First-principles data

In experiments on Pt (Fm-3m), the bulk modulus is 278.3 GPa (300 K). Within revTPSS, Pt is found to have a bulk modulus B of 291 GPa.
Within DFT-LDA, normal spinel MgIn2O4 is found to have an atomic volume of 13 A^3/atom.